r2SCAN gives a Ga atom (bonded to 4 O; 3.71 Å from the defect) at interstitial H (charge +1; as a hydroxyl; nearest metals Zn at 2.3 Å, Zn at 2.4 Å, In at 2.5 Å, Ga at 2.7 Å and Ga at 3.4 Å) in low-density a-InGaZnO4 (ρ = 5.53 g/cm³) (remark: such values missed their lab check; a learned potential made the glass) a quadrupole coupling C_Q of ⁷¹Ga of 12.9 MHz and a field-gradient asymmetry η of 0.71.